Computed values

According to RPBE//r2SCAN+rVV10, a full inhibitor layer of benzotriazole (bound by benzotriazole → C6H5N3*) on bare (110) face of tungsten (2.0 molecules per nm² in a 1.48 nm² surface cell) (remark: r2SCAN+rVV10 missed its lab check on layers' densities and losses; sensitive to the site) has an average ΔE of reaction per molecule of -2.76 eV and a ΔEr of re-attaching the weakest-held molecule of -2.02 eV.
At the HSE06-D3(BJ)//r2SCAN+rVV10 level, a full inhibitor layer of trimethoxy(phenyl)silane (bound by SiPh(OMe)3 + H* → SiC8H11O2* + CH4O) on amorphous HfO2 surface with an OH density of 6.7 nm⁻² (2.5 molecules per nm² in a 1.19 nm² surface cell) (remark: r2SCAN+rVV10 missed its lab check on layers' densities and losses; one patch of a glass that a learned potential made; sensitive to the site) shows an average ΔE of reaction per molecule of -1.11 eV and a ΔEr of re-attaching the weakest-held molecule of -0.96 eV.